Computed values

* Mg3RuPd2Si3 (P-62m): PBEsol DOS near EF (about ±0.2 eV) 0.429 states/eV per atom